DFT results

## wurtzite gallium(III) nitride, gallium–nitrogen divacancy (V_Ga–V_N), net spin 0 μB at charge 0 and 1 μB at charge -1
DD-r2SCAN results
remark: a lower electronic state was found; such values missed their lab check
structural relaxation energy of the q = 0 state from the atomic positions of the q = -1 state: 1.88 eV
structural relaxation energy of the q = -1 state from the atomic positions of the q = 0 state: 1.37 eV

## corundum (aluminum oxide), Br at the O position (Br_O), net spin 0 μB at charge +5 and 1 μB at charge +4
HISS results
remark: it has rearranged away from the named sites; one charge is never the lowest (negative U); an unsure charge correction; such values missed their lab check
structural relaxation energy of the q = +5 state from the atomic positions of the q = +4 state: 2.58 eV
Huang–Rhys factor S for relaxation in charge state +5 from the geometry of charge state +4: 40
ħω_eff, charge state q = +5, along the +5/+4 configuration coordinate: 59 meV
structural relaxation energy of the q = +4 state from the atomic positions of the q = +5 state: 2.36 eV
Huang–Rhys factor S for relaxation in charge state +4 from the geometry of charge state +5: 56
ħω_eff, charge state q = +4, along the +5/+4 configuration coordinate: 38 meV

## 4H-silicon carbide, Ga–vacancy defect pair (Ga_Si–V_C), on the hexagonal site of Si and the quasi-cubic site of C, net spin 1 μB at charge 0 and 0 μB at charge -1, in a metastable form at charge 0
HSE06 results
remark: such values missed their lab check
structural relaxation energy of the q = 0 state from the atomic positions of the q = -1 state: 0.64 eV
Huang–Rhys factor S for relaxation in charge state 0 from the geometry of charge state -1: 19
ħω_eff, charge state q = 0, along the 0/-1 configuration coordinate: 29 meV
structural relaxation energy of the q = -1 state from the atomic positions of the q = 0 state: 0.58 eV
Huang–Rhys factor S for relaxation in charge state -1 from the geometry of charge state 0: 15
ħω_eff, charge state q = -1, along the 0/-1 configuration coordinate: 34 meV

## ZB indium(III) phosphide, Ga at the P position (Ga_P), net spin 3 μB at charge +1 and 2 μB at charge 0
HISS results
remark: the same atoms are lower as another defect; the spin is unsure; such values missed their lab check
structural relaxation energy of the q = +1 state from the atomic positions of the q = 0 state: 0.29 eV
Huang–Rhys factor S for relaxation in charge state +1 from the geometry of charge state 0: 20
ħω_eff, charge state q = +1, along the +1/0 configuration coordinate: 14 meV
structural relaxation energy of the q = 0 state from the atomic positions of the q = +1 state: 0.34 eV
Huang–Rhys factor S for relaxation in charge state 0 from the geometry of charge state +1: 19
ħω_eff, charge state q = 0, along the +1/0 configuration coordinate: 17 meV

## monoclinic hafnia (space group No. 14), Se at the O position (Se_O), on the O site with 3 Hf neighbours at a mean 2.08 Å, net spin 0 μB at charge 0 and 1 μB at charge -1
r2SCAN results
remark: one charge would lose its carrier to a band; from an extrapolated curve; such values missed their lab check
structural relaxation energy of the q = -1 state from the atomic positions of the q = 0 state: 0.59 eV
Huang–Rhys factor S for relaxation in charge state -1 from the geometry of charge state 0: 18

## diamond cubic silicon, Ge–H defect pair (Ge_Si–H_i), net spin 0 μB at charge +1 and 1 μB at charge 0
r2SCAN results
remark: one charge is never the lowest (negative U); such values missed their lab check
structural relaxation energy of the q = +1 state from the atomic positions of the q = 0 state: 0.03 eV
Huang–Rhys factor S for relaxation in charge state +1 from the geometry of charge state 0: 0.93
ħω_eff, charge state q = +1, along the +1/0 configuration coordinate: 32 meV
structural relaxation energy of the q = 0 state from the atomic positions of the q = +1 state: 0.03 eV
Huang–Rhys factor S for relaxation in charge state 0 from the geometry of charge state +1: 0.88
ħω_eff, charge state q = 0, along the +1/0 configuration coordinate: 31 meV

## w-aluminum nitride, N on the Al site (N_Al), net spin 0 μB at charge 0 and 1 μB at charge -1, in a metastable form at charge -1
HISS results
remark: a lower electronic state was found; such values missed their lab check
structural relaxation energy of the q = 0 state from the atomic positions of the q = -1 state: 1.63 eV
structural relaxation energy of the q = -1 state from the atomic positions of the q = 0 state: 2.93 eV

## A-type lanthana, Zn at the La position (Zn_La), net spin 1 μB at charge -2 and 0 μB at charge -3
HSE06 results
remark: one charge is never the lowest (negative U); such values missed their lab check
structural relaxation energy of the q = -2 state from the atomic positions of the q = -3 state: 1.57 eV
Huang–Rhys factor S for relaxation in charge state -2 from the geometry of charge state -3: 56
ħω_eff, charge state q = -2, along the -2/-3 configuration coordinate: 25 meV
structural relaxation energy of the q = -3 state from the atomic positions of the q = -2 state: 1.33 eV
Huang–Rhys factor S for relaxation in charge state -3 from the geometry of charge state -2: 61
ħω_eff, charge state q = -3, along the -2/-3 configuration coordinate: 18 meV

## zinc-blende GeSi, B interstitial (B_i), an ordered alloy, net spin 0 μB at charge +1 and 1 μB at charge 0, in a metastable form at charge 0
DD-r2SCAN results
remark: one charge is never the lowest (negative U); such values missed their lab check
structural relaxation energy of the q = +1 state from the atomic positions of the q = 0 state: 0.62 eV
Huang–Rhys factor S for relaxation in charge state +1 from the geometry of charge state 0: 32
ħω_eff, charge state q = +1, along the +1/0 configuration coordinate: 20 meV
ħω_eff, charge state q = 0, along the +1/0 configuration coordinate: 17 meV

## β-Ga2O3 (space group C2/m), Pt on Ga's site, on the Ga site with 6 O neighbours at a mean 2.00 Å, net spin 0 μB at charge +1 and 1 μB at charge 0
r2SCAN results
remark: from an extrapolated curve; such values missed their lab check
structural relaxation energy of the q = 0 state from the atomic positions of the q = +1 state: 1.33 eV
Huang–Rhys factor S for relaxation in charge state 0 from the geometry of charge state +1: 30

## CdI2-type hafnium disulphide, P at the S position (P_S)
DD-RSH-CAM results
remark: unreliable, as a larger cell changes the relaxation energy greatly; this method missed its lab check on levels
structural relaxation energy after a defect of charge 0 captures an electron: 0.47 eV
mean phonon energy ħω for electron capture at q = 0: 27 meV

## α-quartz silicon dioxide, C at the O position (C_O), net spin 1 μB at charge +1 and 2 μB at charge 0, in a metastable form at charge +1
DD-r2SCAN results
remark: one charge is never the lowest (negative U); such values missed their lab check
structural relaxation energy of the q = +1 state from the atomic positions of the q = 0 state: 1.24 eV
Huang–Rhys factor S for relaxation in charge state +1 from the geometry of charge state 0: 25
ħω_eff, charge state q = +1, along the +1/0 configuration coordinate: 40 meV
structural relaxation energy of the q = 0 state from the atomic positions of the q = +1 state: 1.36 eV
Huang–Rhys factor S for relaxation in charge state 0 from the geometry of charge state +1: 25
ħω_eff, charge state q = 0, along the +1/0 configuration coordinate: 46 meV

## IGZO (space group No. 10), Ag at the Ga position (Ag_Ga), with its cations ordered, net spin 1 μB at charge +1 and 0 μB at charge 0
DD-r2SCAN results
remark: such values missed their lab check
structural relaxation energy of the q = +1 state from the atomic positions of the q = 0 state: 0.87 eV
Huang–Rhys factor S for relaxation in charge state +1 from the geometry of charge state 0: 39
ħω_eff, charge state q = +1, along the +1/0 configuration coordinate: 17 meV
structural relaxation energy of the q = 0 state from the atomic positions of the q = +1 state: 1.16 eV
Huang–Rhys factor S for relaxation in charge state 0 from the geometry of charge state +1: 44
ħω_eff, charge state q = 0, along the +1/0 configuration coordinate: 22 meV

## β-silicon nitride, Mg–vacancy defect pair (Mg_Si–V_N), on the N site with 3 Si neighbours at a mean 1.73 Å, net spin 0 μB at charge +1 and 1 μB at charge 0
HSE06 results
remark: one charge is never the lowest (negative U); such values missed their lab check
structural relaxation energy of the q = +1 state from the atomic positions of the q = 0 state: 1.73 eV
Huang–Rhys factor S for relaxation in charge state +1 from the geometry of charge state 0: 55
ħω_eff, charge state q = +1, along the +1/0 configuration coordinate: 28 meV
structural relaxation energy of the q = 0 state from the atomic positions of the q = +1 state: 2.17 eV
Huang–Rhys factor S for relaxation in charge state 0 from the geometry of charge state +1: 54
ħω_eff, charge state q = 0, along the +1/0 configuration coordinate: 38 meV

## rock-salt magnesia, P at the O position (P_O), net spin 0 μB at charge +3 and 1 μB at charge +2
DD-r2SCAN results
remark: it has rearranged away from the named sites; a lower electronic state was found; one charge is never the lowest (negative U); such values missed their lab check
structural relaxation energy of the q = +3 state from the atomic positions of the q = +2 state: 3.37 eV
structural relaxation energy of the q = +2 state from the atomic positions of the q = +3 state: 3.08 eV

## diamond-cubic germanium, substitutional Ru atom (Ru_Ge), net spin 0 μB at charge 0 and 1 μB at charge -1
r2SCAN results
remark: one charge would lose its carrier to a band; depends on the cell's size; such values missed their lab check
structural relaxation energy of the q = 0 state from the atomic positions of the q = -1 state: 0.01 eV
Huang–Rhys factor S for relaxation in charge state 0 from the geometry of charge state -1: 0.71
ħω_eff, charge state q = 0, along the 0/-1 configuration coordinate: 20 meV
structural relaxation energy of the q = -1 state from the atomic positions of the q = 0 state: 0.01 eV
Huang–Rhys factor S for relaxation in charge state -1 from the geometry of charge state 0: 0.65
ħω_eff, charge state q = -1, along the 0/-1 configuration coordinate: 19 meV

## c-indium(III) oxide, Mo at the In position (Mo_In), on the In site with 6 O neighbours at a mean 2.19 Å, net spin 0 μB at charge +3 and 1 μB at charge +2
r2SCAN results
remark: from an extrapolated curve; such values missed their lab check
structural relaxation energy of the q = +2 state from the atomic positions of the q = +3 state: 0.69 eV
Huang–Rhys factor S for relaxation in charge state +2 from the geometry of charge state +3: 14

## HfSiO4 (space group I41/amd), vacancy of O, net spin 1 μB at charge +1 and 0 μB at charge 0
DD-r2SCAN results
remark: one charge is never the lowest (negative U); such values missed their lab check
structural relaxation energy of the q = +1 state from the atomic positions of the q = 0 state: 1.51 eV
Huang–Rhys factor S for relaxation in charge state +1 from the geometry of charge state 0: 43
ħω_eff, charge state q = +1, along the +1/0 configuration coordinate: 30 meV
structural relaxation energy of the q = 0 state from the atomic positions of the q = +1 state: 1.51 eV
Huang–Rhys factor S for relaxation in charge state 0 from the geometry of charge state +1: 41
ħω_eff, charge state q = 0, along the +1/0 configuration coordinate: 32 meV

## wurtzite zinc(II) oxide, N at the O position (N_O), net spin 2 μB at charge +1 and 1 μB at charge 0
HISS results
remark: one charge is never the lowest (negative U); such values missed their lab check
structural relaxation energy of the q = +1 state from the atomic positions of the q = 0 state: 0.86 eV
Huang–Rhys factor S for relaxation in charge state +1 from the geometry of charge state 0: 35
ħω_eff, charge state q = +1, along the +1/0 configuration coordinate: 21 meV
structural relaxation energy of the q = 0 state from the atomic positions of the q = +1 state: 1.23 eV
Huang–Rhys factor S for relaxation in charge state 0 from the geometry of charge state +1: 36
ħω_eff, charge state q = 0, along the +1/0 configuration coordinate: 31 meV

## monoclinic zirconium dioxide, Te at the O position (Te_O), on the O site with 3 Zr neighbours at a mean 2.09 Å, net spin 0 μB at charge +2 and 1 μB at charge +1, in a metastable form at charge +1
r2SCAN results
remark: it has rearranged away from the named sites; one charge is never the lowest (negative U); such values missed their lab check
structural relaxation energy of the q = +2 state from the atomic positions of the q = +1 state: 1.44 eV
Huang–Rhys factor S for relaxation in charge state +2 from the geometry of charge state +1: 47
ħω_eff, charge state q = +2, along the +2/+1 configuration coordinate: 27 meV
structural relaxation energy of the q = +1 state from the atomic positions of the q = +2 state: 1.38 eV
Huang–Rhys factor S for relaxation in charge state +1 from the geometry of charge state +2: 53
ħω_eff, charge state q = +1, along the +2/+1 configuration coordinate: 22 meV

## C (space group Fd-3m), Be on C's site, net spin 2 μB at charge 0 and 1 μB at charge -1
r2SCAN results
remark: the spin is unsure; such values missed their lab check
structural relaxation energy of the q = 0 state from the atomic positions of the q = -1 state: 0.15 eV
Huang–Rhys factor S for relaxation in charge state 0 from the geometry of charge state -1: 1.5
ħω_eff, charge state q = 0, along the 0/-1 configuration coordinate: 101 meV
structural relaxation energy of the q = -1 state from the atomic positions of the q = 0 state: 0.16 eV
Huang–Rhys factor S for relaxation in charge state -1 from the geometry of charge state 0: 1.4
ħω_eff, charge state q = -1, along the 0/-1 configuration coordinate: 115 meV

## Si2N2O (space group Cmc21), interstitial H, net spin 1 μB at charge 0 and 0 μB at charge -1
DD-r2SCAN results
remark: one charge is never the lowest (negative U); such values missed their lab check
structural relaxation energy of the q = 0 state from the atomic positions of the q = -1 state: 2.62 eV
structural relaxation energy of the q = -1 state from the atomic positions of the q = 0 state: 2.33 eV